DFT results

tetragonal Ta3Ru2Ir5Cu10 (P4/mmm), no spin
functional: GGA-PBE
E_f: -0.24 eV per atom

tetragonal BeFe2(TeO3)4 (I-42d)
functional: r2SCAN+U
highest magnetic moment on any atom: 3.78 Bohr magnetons
magnetic polarization J: 0.00 T
energy by which FM order is favored over the best competing order: -8 meV per magnetic atom

CsRbSn2I6 (Imm2)
functional: HSEsol
magnetic moment per atom: 0.00 μB per atom

rhombohedral NH4I7 (R3m)
functional: DD-r2SCANH with spin-orbit coupling
calculated band-gap energy: 1.82 eV